DFT results

Calculations on F$_{6}$Fr$_{2}$NaRh [#225] with HSE06 yield a computed band gap E$_{g}$ of 4.35 eV.
Calculations on AgAuF$_{4}$ [#71] with HSE06 yield a computed band gap E$_{g}$ of 3.39 eV.
With r²SCAN, we obtain for AlCoPa [#189] a Pa-6d N(E$_{F}$) per eV per Pa atom of 0.36, a Pa-5f N(E$_{F}$) per eV per Pa atom of 0.79, a Co-3d N(E$_{F}$) per eV per Co atom of 0.28 and an Al-3p N(E$_{F}$) per eV per Al atom of 0.17.
Calculations on Co$_{9}$Ge$_{4}$La [#140] with r²SCAN yield a nearest-neighbour spacing d(Co–Co) of 2.33 Å, a closest Co–Ge contact distance of 2.38 Å and a closest La–Ge contact distance of 3.26 Å.
Calculations on NiRu$_{4}$Zr$_{5}$ [#123] with r²SCAN yield a ρλ along the worst axis of 29.7 ×10⁻¹⁶ Ω m².
With r2SCAN+rVV10, we obtain for C6H5N5 [P-1] a Bader partial charge averaged over C sites of 0.80 e, a Bader partial charge averaged over H sites of 0.15 e and a Bader partial charge averaged over N sites of -1.10 e.
Calculations on Fe15O16 [C2/m] with r2SCAN+U yield a spontaneous magnetization of 0.071 T.
With r²SCAN, we obtain for Ta4Nb3Ru [P4/mmm] a closest Ta–Ru contact distance of 2.78 Å and a closest Ta–Nb contact distance of 2.82 Å.
Calculations on Ti5Bi2As2 [Cmce] with r²SCAN yield a Ti-3d N(E$_{F}$) per eV per Ti atom of 0.95, a Bi-6s N(E$_{F}$) per eV per Bi atom of 0.009, a Bi-6p N(E$_{F}$) per eV per Bi atom of 0.20, an As-4s N(E$_{F}$) per eV per As atom of 0.010 and an As-4p N(E$_{F}$) per eV per As atom of 0.069.
Calculations on AuTa$_{2}$ [#69] with r²SCAN yield an average volume per atom of 17.6 Å³ per atom.
With r2SCAN+U, we obtain for MgO$_{10}$V$_{5}$ [#1] a modulus of elasticity in shear of 75.9 GPa, an elastic modulus of 195 GPa, a Poisson's ratio (μ) of 0.28, a ρ$_{calc}$ of 4.17 g/cm3, a B of 140 GPa and a universal anisotropy index A^U of 0.48.
Calculations on PTeY [#62] with r²SCAN yield a nearest-neighbour spacing d(P–P) of 2.45 Å, a closest Y–P contact distance of 2.87 Å and a closest Y–Te contact distance of 3.07 Å.